Computed values

tetragonal MgIr4B4 (magnesium iridium boride) (#86)
functional: r2SCAN meta-GGA
wavelength (dip in reflectance): 510 nm
reflectance (dip in reflectance): 42 %

rhombohedral Pd3Tl2Se2 (palladium thallium selenide) (#166)
functional: r2SCAN meta-GGA
wavelength (dip in reflectance): 560 nm
reflectance (dip in reflectance): 36 %

tetragonal Ba2PdAg3Sb4 (barium palladium silver antimonide) (#115)
functional: r2SCAN+rVV10
wavelength (dip in reflectance): 630 nm
reflectance (dip in reflectance): 32 %

tetragonal V-Co-Pd-Pt compound VCoPdPt (#119)
functional: r2SCAN meta-GGA
wavelength (dip in reflectance): 450 nm
reflectance (dip in reflectance): 60 %

CaNbRu (P4/nmm)
functional: r2SCAN meta-GGA
wavelength (dip in reflectance): 460 nm
reflectance (dip in reflectance): 40 %

hexagonal CaLaPt8B2 (calcium lanthanum platinum boride) (#191)
functional: r2SCAN meta-GGA
wavelength (dip in reflectance): 480 nm
reflectance (dip in reflectance): 52 %

tetragonal As1 Ir2 Si1 Sr1 (#107)
functional: r2SCAN meta-GGA
wavelength (dip in reflectance): 460 nm
reflectance (dip in reflectance): 39 %

Sc5RuRh4 (P4/mmm)
functional: r2SCAN meta-GGA
wavelength (dip in reflectance): 430 nm
reflectance (dip in reflectance): 33 %

rhombohedral Y-Cu-Zn-Ga compound YCu4ZnGa2 (#166)
functional: r2SCAN meta-GGA
wavelength (dip in reflectance): 410 nm
reflectance (dip in reflectance): 42 %

hexagonal TiMnSi (titanium manganese silicide) (#189)
functional: r2SCAN meta-GGA
wavelength (dip in reflectance): 520 nm
reflectance (dip in reflectance): 44 %

tetragonal Sr-Mg-Cd compound SrMg2Cd4 (#139)
functional: r2SCAN meta-GGA
wavelength (dip in reflectance): 400 nm
reflectance (dip in reflectance): 71 %

monoclinic B3 C2 La2 (#10)
functional: r2SCAN meta-GGA
wavelength (dip in reflectance): 650 nm
reflectance (dip in reflectance): 42 %

tetragonal Ba-Ir-Al compound BaIrAl6 (#123)
functional: r2SCAN meta-GGA
wavelength (dip in reflectance): 440 nm
reflectance (dip in reflectance): 46 %

tetragonal Ba-La-Ag compound BaLa4Ag5 (#123)
functional: r2SCAN meta-GGA
wavelength (dip in reflectance): 620 nm
reflectance (dip in reflectance): 46 %

La2RhGa (P21/m)
functional: r2SCAN meta-GGA
wavelength (dip in reflectance): 540 nm
reflectance (dip in reflectance): 48 %

tetragonal Ti-Ni-Pd-Zn compound TiNiPdZn (#119)
functional: r2SCAN meta-GGA
wavelength (dip in reflectance): 420 nm
reflectance (dip in reflectance): 50 %

orthorhombic Ca2CuP (calcium copper phosphide) (#38)
functional: r2SCAN meta-GGA
wavelength (dip in reflectance): 390 nm
reflectance (dip in reflectance): 32 %

cubic Ni-In-Ga compound NiInGa (#216)
functional: r2SCAN meta-GGA
wavelength (dip in reflectance): 540 nm
reflectance (dip in reflectance): 45 %

orthorhombic PtSnS3 (platinum tin sulfide) (#62)
functional: r2SCAN+rVV10
wavelength (dip in reflectance): 700 nm
reflectance (dip in reflectance): 38 %

triclinic Ag-Al compound AgAl6 (#2)
functional: r2SCAN meta-GGA
wavelength (dip in reflectance): 670 nm
reflectance (dip in reflectance): 79 %

monoclinic La6BiSe5 (lanthanum bismuth selenide) (#12)
functional: r2SCAN+rVV10
wavelength (dip in reflectance): 650 nm
reflectance (dip in reflectance): 13 %

trigonal Sr-Ca-Cu-Zn compound SrCaCu2Zn2 (#164)
functional: r2SCAN meta-GGA
wavelength (dip in reflectance): 520 nm
reflectance (dip in reflectance): 67 %

CrMn3Co4 (I4/mmm)
functional: r2SCAN meta-GGA
wavelength (dip in reflectance): 510 nm
reflectance (dip in reflectance): 51 %

monoclinic Y3Sc2S7 (yttrium scandium sulfide) (#12)
functional: r2SCAN meta-GGA
wavelength (dip in reflectance): 690 nm
reflectance (dip in reflectance): 14 %